Calculated properties

When MoSi2 (molybdenum disilicide) [P6_222] (C40 phase, under uniaxial tensile stress along [10-10]) is calculated with r²SCAN (remark: treated as a metal, though r2SCAN gives it a small gap), the lateral strain in the [-12-10] direction at 1% elongation is -0.1 %, the lateral strain in the [-12-10] direction at 2.5% elongation is -0.2 %, the lateral strain in the [-12-10] direction at 5% elongation is -0.5 %, the lateral strain in the [-12-10] direction at 7.5% elongation is -0.8 %, the lateral strain in the [-12-10] direction at 10% elongation is -1.1 % and the lateral strain in the [-12-10] direction at 12.5% elongation is -1.5 %.
We ran r²SCAN on an ordered alloy with B substituting for 1 of 4 Al atoms in AlN (aluminum nitride) [P6_3mc] (wurtzite structure, neutral Al3BN4 cell of symmetry Cm, B fills whole (0001) planes, in tension along [0001], other stresses relaxed) (remark: the cell distorts with no load, and only one orientation of that was followed; B has broken a bond, so the cell is no longer wurtzite) and found that its lateral strain in the [-12-10] direction at 15% elongation is -1.2 %, its lateral strain in the [-12-10] direction at 17.5% elongation is -1.2 %, its lateral strain in the [-12-10] direction at 18.8% elongation is -1.2 % and its lateral strain in the [-12-10] direction at 20% elongation is -1.2 %.
We ran r²SCAN on GaSb [F-43m] (under a constant hydrostatic pressure of 4 GPa, in tension along [100], other stresses relaxed, stress and strain counted from the hydrostatic state) and found that its ε_trans (⊥ load, ⊥ [010]) at ε_axial = +15% is -4.0 %, its ε_trans (⊥ load, ⊥ [010]) at ε_axial = +17.5% is -4.5 %, its ε_trans (⊥ load, ⊥ [010]) at ε_axial = +20% is -5.0 %, its ε_trans (⊥ load, ⊥ [010]) at ε_axial = +22.5% is -5.6 %, its ε_trans (⊥ load, ⊥ [010]) at ε_axial = +25% is -6.2 % and its ε_trans (⊥ load, ⊥ [010]) at ε_axial = +26.5% is -6.7 %.
We ran r²SCAN on IrO2 (iridium oxide) [P4_2/mnm] (rutile-type, tension parallel to [001] (other stress components fully relaxed)) (remark: run without spin, though a magnetic state lies lower at the highest stress) and found that its ε_trans (⊥ load, ⊥ [100]) at ε_axial = +1% is -0.3 %, its ε_trans (⊥ load, ⊥ [100]) at ε_axial = +2.5% is -0.8 %, its ε_trans (⊥ load, ⊥ [100]) at ε_axial = +5% is -1.4 %, its ε_trans (⊥ load, ⊥ [100]) at ε_axial = +7.5% is -2.0 %, its ε_trans (⊥ load, ⊥ [100]) at ε_axial = +10% is -2.4 % and its ε_trans (⊥ load, ⊥ [100]) at ε_axial = +12.5% is -2.8 %.
When P (phosphorus) [Cmce] (A17 structure with a shortest and b longest, pulled along [100], remaining stresses zero) is calculated with r2SCAN+rVV10, the lateral strain in the [010] direction at 1% elongation is -0.1 %, the lateral strain in the [010] direction at 2.5% elongation is -0.5 %, the lateral strain in the [010] direction at 5% elongation is -1.1 %, the lateral strain in the [010] direction at 7.5% elongation is -1.9 %, the lateral strain in the [010] direction at 10% elongation is -2.8 % and the lateral strain in the [010] direction at 12.5% elongation is -3.7 %.
We ran r²SCAN on NbAl3 (niobium trialuminide) [I4/mmm] (D0₂₂ type, tensile loading along [001] superimposed on 4 GPa hydrostatic pressure held fixed, remaining stresses relaxed, stress and strain referred to the pressurized reference state) (remark: past the first instability in r2SCAN) and found that its lateral strain in the [100] direction at 32.5% elongation is -2.2 %.
When MoS2 (molybdenum disulfide) [P6_3/mmc] (polytype 2H, tensile axis [10-10], other σij = 0) is calculated with r2SCAN+rVV10, the ε_trans (⊥ load, ⊥ [-12-10]) at ε_axial = +15% is -2.3 %, the ε_trans (⊥ load, ⊥ [-12-10]) at ε_axial = +17.5% is -2.7 %, the ε_trans (⊥ load, ⊥ [-12-10]) at ε_axial = +20% is -3.0 %, the ε_trans (⊥ load, ⊥ [-12-10]) at ε_axial = +22.5% is -3.4 %, the ε_trans (⊥ load, ⊥ [-12-10]) at ε_axial = +25% is -3.7 % and the ε_trans (⊥ load, ⊥ [-12-10]) at ε_axial = +27.5% is -4.0 %.
We ran r²SCAN on BAs [F-43m] (under a constant hydrostatic pressure of 8 GPa, in tension along [100], other stresses relaxed, stress and strain counted from the hydrostatic state) and found that its ε_trans (⊥ load, ⊥ [010]) at ε_axial = +15% is -2.0 %, its ε_trans (⊥ load, ⊥ [010]) at ε_axial = +17.5% is -2.1 %, its ε_trans (⊥ load, ⊥ [010]) at ε_axial = +20% is -2.2 %, its ε_trans (⊥ load, ⊥ [010]) at ε_axial = +22.5% is -2.3 %, its ε_trans (⊥ load, ⊥ [010]) at ε_axial = +25% is -2.3 % and its ε_trans (⊥ load, ⊥ [010]) at ε_axial = +27.5% is -2.4 %.